Simulation summary

crystal	symmetry	system	method	remark	result
gaseous silicon difluoride (SiF2)	-	F atom (bonded to Si; one of 2 alike), isolated molecule	PBEsol ΔSCF on r2SCAN+rVV10 geometries	-	F 1s photoelectron peak position on a vacuum-referenced binding-energy scale calibrated with one experimental line 693.21 eV; F 1s BE shift (reference: F attached to H in HF vapor) -1.10 eV
gaseous ZrH3Cl	-	name: chlorotrihydridozirconium	ωB97M-V without VV10//ωB97X-D3(BJ)	-	μ$_{tot}$ 0.60 D
the second intermediate in the aqueous cleavage of the Ge-N bond of Ge(OH)3-NHGe(OH)3 (a cluster model of the oxidised surface of a nitride of Ge) by H2O2 (keeping its O-O bond)	-	3 further explicit waters, etchant at 1 mol/L, associative path; at this point: adduct	ωB97M-V/SMD//B3LYP-D4	-	Ge(central)–N(leaving) Wiberg index 0.44; charge of the central Ge in Knizia's intrinsic atomic orbital scheme 1.70 e; q$_{IAO}$(leaving N) -0.89 e
CH$_3$CH$_2$CH$_3$* dissociation to CH$_3$CHCH$_3$* and H* on Mo/Si-terminated t-MoSi$_2$(110)	-	-	RPBE//rev-vdW-DF2	not checked against measurements	surface reaction energy ΔE, each adsorbate in its own cell 0.77 eV
gas-phase dissociative electron attachment e⁻ + BMe2(O2CH) → BMe(O2CH) + CH3⁻	-	-	r2SCAN-D4//ωB97X-D3(BJ)	not checked against measurements	minimum energy thermochemically required for the reaction at 0 K 3.29 eV
gas-phase dissociative electron attachment e⁻ + Ti(SiMe3)Cl3 → TiCl3⁻ + SiMe3	-	-	B2GP-PLYP-D3(BJ)//ωB97X-D3(BJ)	not checked against measurements	minimum energy thermochemically required for the reaction at 0 K 0.09 eV
Cl atom loss from gaseous RhFCl$_2$ to form RhFCl	-	-	B2GP-PLYP-D3(BJ)//ωB97X-D3(BJ)	not checked against measurements	bond strength (BDE, 0 K) 2.00 eV
H/Ge(110) at a coverage of one H on every top-layer Ge atom	-	etch step (*Ge)(*GeH)2GeH + HBr(g) → (*Ge)(*GeH)GeHBr + *GeH2 (HBr breaking the Ge-Ge chain bond), lateral cell size: 1.36 nm²	rev-vdW-DF2//r2SCAN+rVV10	not checked against measurements	adsorption energy E$_{ads}$ before reaction (negative = exothermic) -0.17 eV; energy of reaction (infinitely separated reactants to product) 0.26 eV
P21/c phase of Hf$_{0.75}$Zr$_{0.25}$O$_2$	-	σ = 0, single SQS configuration, Hf$_{24}$Zr$_8$O$_{64}$	r2SCAN+rVV10	-	effective number of nearest neighbors of Hf 6.7; mean bond distance of Hf to its bonded neighbours 2.127 Å; effective number of nearest neighbors of Zr 6.7; mean bond distance of Zr to its bonded neighbours 2.138 Å; effective number of nearest neighbors of O 3.4; mean bond distance of O to its bonded neighbours 2.131 Å
F_i defect in amorphous Ga-Zn oxide, cation ratio Ga:Zn = 1:2	-	charge state -1, fluoride ion, F–Zn bond lengths 2.04, 2.11 and 2.15 Å	DFT (r2SCAN)	a learned potential made the glass	highest harmonic vibrational frequency of the defect atoms (host fixed) 328 1/cm; Bader charge of that F -0.80 e
gaseous Ru(allyl)Br	-	name: (allyl)bromoruthenium	B2GP-PLYP-D3(BJ)//ωB97X-D3(BJ)	not checked against measurements; a ground state's spin is unsure	adiabatic IE 7.94 eV
bixbyite In2O3	Ia-3	Ga on In's site next to a vacancy of In, charge -3, on the In site with 6 O at 2.18 Å and the In site with 6 O at 2.13 to 2.23 Å	DFT (r2SCAN)	such values missed their lab check	O 1s binding energy shift relative to defect-free bulk in the initial-state approximation (single atom 1.2 Å from the defect centre) -1.84 eV; O 1s binding-energy shift from the defect-free crystal in the initial-state approximation (average of 2 atoms 2.5 Å from the defect center) -0.94 eV; O 1s binding energy shift relative to defect-free bulk in the initial-state approximation (single atom 2.9 Å from the defect centre) -1.86 eV; initial-state O 1s ΔBE referenced to the defect-free host (1 atom, distance to defect center 3.1 Å, algebraic minimum over 2 nonequivalent sites at that distance) -1.85 eV; initial-state O 1s core-level shift (CLS, binding-energy scale) from pristine bulk for one atom in the shell 3.1 Å from the defect center, higher in value of the shell's 2 site classes -1.16 eV; O 1s binding energy shift relative to defect-free bulk in the initial-state approximation (single atom 3.2 Å from the defect centre) -1.84 eV
Co adatom on I-covered Co(0001) (θ = 0.25 ML)	-	-	RPBE	the same calculation in r2SCAN+rVV10 missed its lab check on metal adatoms; the added element's arrangement is assumed	adatom adsorption energy E$_{ads}$ (gas-phase atom as zero, negative if bound) -3.304 eV
thermal atomic layer deposition of Mo$_3$Si from Mo(C$_6$H$_6$)$_2$, followed by SiHCl$_3$ and then H$_2$, on the Si-terminated Mo$_3$Si(110) surface	-	doses: 10 Pa for 2 s then 100 Pa for 10 s then 100 Pa for 10 s, with 5 s purges	a mean-field microkinetic model on optB88-vdW//rev-vdW-DF2 (worse than guessing on published processes)	this model missed its lab check; the model has no sink for the precursor's carbon, so any that stays limits growth; some by-products' volatility is assumed; no growth of Mo3Si, with solid SiC favoured; that may be false, as this functional puts deposition too far uphill; the lack of growth may be false, as a ligand can't leave in the model	net growth per cycle of molybdenum at a deposition temperature of 200 °C 0.00 atoms/nm²; net growth per cycle of silicon at a deposition temperature of 200 °C 0.0055 atoms/nm²
initially bare Al(110), after adsorbing 1.1 Cl per nm²	-	reaction HCl(g) → Cl(surface) + 1/2 H2(g), 0.90 nm² cell	RPBE//r2SCAN+rVV10	r2SCAN+rVV10 missed its lab check	mean reaction energy between zero coverage and this coverage -1.27 eV
SiCl$_4$ on fluorinated wurtzite ZnO(10$\bar{1}$0) with 11.9 F/nm²	-	associative (non-dissociative) adsorption at 0.75 nm⁻²	RPA@PBEsol//r2SCAN+rVV10	not checked against measurements; the surface is metastable, as it has a lower form; at best metastable, as a reacted form is lower in r2SCAN+rVV10	electronic adsorption energy ΔE$_{ads}$, exothermic negative -0.33 eV
LaI$_2$ + I⁻ channel of DEA to gaseous LaI$_3$	-	-	CCSD(T)//ωB97X-D3(BJ)	not checked against measurements	minimum energy thermochemically required for the reaction at 0 K 0.92 eV
orthorhombic Hf$_2$CuGe$_4$	Cmcm	geometry optimized at the r²SCAN level, axis convention c < a < b	hybrid DFT (HSE06)	-	ballistic-limit conductance per cross-sectional area, current crossing the (001) plane 0.379 ×10¹⁵ S/m²; ballistic-limit conductance per cross-sectional area, current crossing the (100) plane 0.417 ×10¹⁵ S/m²; ballistic-limit conductance per cross-sectional area, current crossing the (010) plane 0.188 ×10¹⁵ S/m²; ballistic-limit conductance per cross-sectional area, current crossing the (110) plane 0.416 ×10¹⁵ S/m²; ballistic-limit conductance per cross-sectional area, current crossing the (101) plane 0.364 ×10¹⁵ S/m²; ballistic-limit conductance per cross-sectional area, current crossing the (011) plane 0.378 ×10¹⁵ S/m²
H-covered 4H-SiC(0001)	-	reaction Al(CH3)3(g) + H* → Al(CH3)2* + CH4(g) (exchange with a surface group; the two bonds swap partners) at a surface Si atom, 0.98 nm² simulation cell	transition-state theory on rev-vdW-DF2//r2SCAN+rVV10	not checked against measurements	base-10 logarithm of the per-site rate (s⁻¹, per free site) of barrier crossing from the gas at 1 Torr and 1100 °C -4.7; base-10 logarithm of the per-site rate (s⁻¹, per free site) of barrier crossing from the gas at 1 Torr and 1350 °C -3.9; base-10 logarithm of the per-site rate (s⁻¹, per free site) of barrier crossing from the gas at 1 Torr and 1600 °C -3.3
wurtzite AlN with Sc on 25% of the cation sites	-	(0001) film at +3% biaxial strain, one quasi-random Al36Sc12N48 cell, uniform polarization reversal through the layered hexagonal structure	HSE06 on r2SCAN+rVV10 geometries	-	computed E$_{gap}$ (at the transition state) 2.9 eV
SiO$_2$/Si(111) interface	-	O atom (bonded to 2 Si at 1.62 to 1.64 Å with an angle of 148°; 4.3 Å from the defect's centre; 1.0 Å into the amorphous SiO2 from the interface) at interstitial H (charge +1; 2.6 Å into the Si from the interface) in a stack	PBEsol ΔSCF on HSE06 geometries	atoms' shifts narrowly missed their lab check; one small model of the interface	XPS binding-energy shift of O 1s from the same atom's defect-free value 0.31 eV; O 1s ΔBE, initial-state part (with defect minus without, same atom) 0.36 eV; contribution of final-state screening to the oxygen 1s XPS shift compared with the same atom without the defect -0.05 eV
clean (110) facet of W	-	reaction Hf(NMe2)4 → Hf(NMe2)3* + NMe2* (Hf(NMe2)4 = tetrakis(dimethylamido)hafnium) at a full inhibitor layer of iodoethane (bound by EtI → C2H4* + I* + ½ H2; 2.7 per nm²), surface cell area 1.48 nm², p = 10 Pa	transition-state theory on rev-vdW-DF2//r2SCAN+rVV10	not checked against measurements; from a constrained structure, not a true saddle; the inhibitors move aside, over an unknown barrier; the top may be a constrained point on the way into the layer; with estimated vibrations	lg(k/s⁻¹) for the reaction starting from the adsorbed state, 250 °C -0.2
reaction Ti(CH$_3$)Br$_3$* → TiBr$_3$* + CH$_3$* on Al-terminated γ-TiAl(110)	-	-	rev-vdW-DF2	-	Ti–C distance in the transition state, breaking bond 3.69 Å; transition-state imaginary-mode wavenumber with immobile slab atoms, sign dropped 60 1/cm; q$_{ads}$(TS), net Bader charge -1.70 e; ZPVE correction to the forward barrier height -0.05 eV
Mo(NH$_2$)Br* → Mo(HBr)(NH)* on the Mo/N-terminated β-Mo$_2$N(001) surface	-	-	RPBE//rev-vdW-DF2	this method puts whole depositions too far uphill; the program warned about an electronic state	surface reaction energy ΔE, each adsorbate in its own cell 2.54 eV
sapphire (Al$_2$O$_3$)	-	oxygen interstitial, charge -2, C2 symmetry, local vibrational mode: the 2nd highest of 2, mostly of atoms other than the defect's O	RPBE at r2SCAN's lattice	its lab check passed, but had no case like this	harmonic mode frequency ω (80-site supercell, Brillouin zone sampled at one point) 936 1/cm
clean (0001) facet of Ru	-	reaction WF6 → WF5* + F*, 1.01 nm² periodic slab model	rev-vdW-DF2//r2SCAN+rVV10	not checked against measurements	ΔE$_{rxn}$ (separated reactants → adsorbed products, surface annealed) -0.90 eV
TaN(001)/amorphous HfO$_2$/TaN(001) with an excess of 4.8 O atoms nm⁻²	-	Ta atom (bonded to 5 N at 2.17 to 2.27 Å and 1 Ta at 2.85 Å; 2.1 Å from the defect's centre; 4.5 Å into the electrode from the electrode's outer plane) at an N vacancy (4.4 Å into the electrode from the electrode's outer plane) in a stack	PBEsol ΔSCF on r2SCAN geometries	atoms' shifts narrowly missed their lab check; one small model of the interface; the stack has a lower, rebuilt form	XPS binding-energy shift of Ta 4f from the same atom's defect-free value -0.57 eV; Ta 4f ΔBE, initial-state part (with defect minus without, same atom) -0.70 eV; contribution of final-state screening to the tantalum 4f XPS shift compared with the same atom without the defect 0.13 eV
amorphous multicomponent oxide with In, Ga and Zn cations in a mole ratio of 4:2:3	-	O atom (bonded to 1 In and 2 Zn; 3.44 Å from the defect) at interstitial H (charge -1; as H on metal; nearest metals Ga at 1.8 Å, In at 1.8 Å, Zn at 2.5 Å, In at 2.8 Å and Ga at 2.8 Å)	LAK on r2SCAN geometries	such values missed their lab check; a learned potential made the glass; usually not the lowest form at this charge	¹⁷O quadrupole coupling constant (C_Q) 4.18 MHz
monoclinic ZrO$_2$	P2$_1$/c	nitrogen in an interstitial position, charge -2, spin 1/2, about C1 symmetry, nucleus: O with 4 Zr at 2.11 to 2.27 Å, 2.67 Å from the atom with the most spin	DD-PBE0 on HSE06 geometries	this charge is never the stable one	¹⁷O A$_{iso}$ -10.4 MHz; anisotropic part b of the ¹⁷O hyperfine interaction (A∥ = a$_{iso}$ + 2b) -2.40 MHz; e²qQ/h for ¹⁷O -0.88 MHz; net spin within the atom's Voronoi cell 0.013 electrons
2H-phase WS$_2$ (P63/mmc) with 2.08% Cl-for-S substitution (dopant concentration 7.7×10²⁰ cm⁻³)	-	neutral dopants periodically arranged in the layered bulk, cell fixed to the undoped r2SCAN+rVV10 one, spin-orbit interaction omitted	r2SCAN on r2SCAN+rVV10 geometries	not checked against measurements	shift of the valence band maximum on doping, referenced to the host atomic cores -0.030 eV; unfolded weight at the valence band edge E$_v$ 99 %; Cl character at the top of the valence band 0.2 %; doping-induced conduction band edge shift (aligned at the host cores) -0.082 eV; Bloch character retained by the conduction band edge 91 %; projection of the CBM state onto Cl 1.8 %
gas-phase dissociation Pd(hfac) → Pd + hfac	-	hfac: hexafluoroacetylacetonato	ωB97M-V//ωB97X-D3(BJ)	not checked against measurements	bond strength (BDE, 0 K) 2.79 eV
otherwise bare Si(001)-2×1 surface with rebonded SB-type steps	-	reaction Cl* + H* → HCl(g) (recombinative desorption) at two neighbouring rebonded atoms at a step's foot (Ge-Cl and Ge-H), 4.73 nm² simulation cell	r2SCAN+rVV10	a structure isn't fully relaxed; the steps were kept buckled, though a level form with spins is lower in some methods	zero-point vibrational energy (ZPVE) correction to the reaction energy for forming the separated products -0.07 eV